With HSEsol, we obtain for rhombohedral Cd4Br3Cl5 (R3m) a net spin moment of 0.00 μ_B/atom. Calculations on trigonal KRhSn2S6 (P-31m) with r2SCAN meta-GGA yield a net spin moment of 0.00 μ_B/atom. Calculations on tetragonal HoTh2As3 (I4/mmm) with r2SCAN meta-GGA (remark: 4f moments left out) yield a net spin moment of 0.00 μ_B/atom. Calculations on AlB2-type ThNi2 with r2SCAN meta-GGA yield a net spin moment of 0.00 μ_B/atom. With r2SCAN meta-GGA, we obtain for BaSn(BO3)2 (R-3) a net spin moment of 0.00 μ_B/atom. With r²SCAN+rVV10, we obtain for orthorhombic PbHfF6 (Cmme) a net spin moment of 0.00 μ_B/atom. Calculations on orthorhombic Li5MgSnBi (Pmm2) with HSE06 hybrid DFT yield a net spin moment of 0.00 μ_B/atom. Calculations on monoclinic Sr4Mn4O11 (Cm) with r²SCAN+U yield a net spin moment of 0.00 μ_B/atom. With r2SCAN meta-GGA, we obtain for BaSr2RuO6 (P21) a net spin moment of 0.00 μ_B/atom. Calculations on monoclinic Rb2(OH)2·H2O (Cm) with r²SCAN+rVV10 yield a net spin moment of 0.00 μ_B/atom. Calculations on monoclinic In2HfWO8 (P2) with r²SCANh yield a net spin moment of 0.00 μ_B/atom. With HSEsol, we obtain for triclinic TlBi2Br7 (P-1) a net spin moment of 0.00 μ_B/atom. Calculations on CsNdZnTe3 (Cmcm) with r²SCAN+rVV10 (remark: 4f moments left out) yield a net spin moment of 0.00 μ_B/atom. Calculations on triclinic Li7Fe9O16 (P1) with r²SCAN+U yield a net spin moment of 0.09 μ_B/atom. With DFT (PBE), we obtain for Y3IrAl3Si2 (P-62m) a net spin moment of 0.00 μ_B/atom. Calculations on tetragonal Li2OsF6 (P42/mnm) with r2SCAN meta-GGA yield a net spin moment of 0.00 μ_B/atom.